{"compound": "C interstitial near the nitrided SiO₂/4H-SiC interface on the polar (0001) and (000-1) faces", "system": "5.6 Å into the amorphous SiO2 from interface 1, the Si face, (0001), of 4H-SiC against nitrided SiO2, bonded to 1 O + 1 Si at charge +2, bonded to 1 O + 2 Si at charge -1, Fermi level at the VBM of 4H-SiC, against graphite", "method": "r²SCAN", "remark": "one site in one model; includes a wider rearrangement of the stack; not converged with the cell's size; not checked against measurements", "formation energy of the +2 charge state [eV]": 5.81}
{"compound": "NH₂NH on Mo(110) in the presence of preadsorbed acac (2.3 ligands/nm²)", "system": "1.75 nm² cell, acac: acetylacetonate", "method": "optB88-vdW//rev-vdW-DF2", "remark": "the same calculation in rev-vdW-DF2 missed its lab check on clean surfaces; the layer has a lower arrangement that the search missed", "E_f (vs. NH₃(g), H₂(g)) [eV]": 0.10}
{"compound": "CH₂CH₂I on Rh(111) with 3.0 preadsorbed CH₂CHCH₂ per nm²", "system": "surface cell area 1.01 nm²", "method": "rev-vdW-DF2", "remark": "this method missed its lab check on clean surfaces; the layer rearranges into a higher form than its reference, and a lower one may exist; an adsorbed state may be short-lived", "formation energy E_f with respect to gaseous CH₄, HI and H₂ [eV]": 1.06}
{"compound": "Al/Ru-terminated RuAl(110) with adsorbed Al(CH₃)₂Cl₂", "method": "rev-vdW-DF2", "remark": "this method missed its lab check; a bond is so stretched that an adsorbate may be little more than its pieces; some starts fell apart, so it may be short-lived", "E_form using solid Al and CH₄, HCl and H₂ gases as references [eV]": -2.91}